Calculated properties

crystal, symmetry, system, method, ΔE_S (RPBE) [eV]
(0 0 1) tetragonal PrCu2Ge2 surface, I4/mmm, slab: large, RPBE, -1.85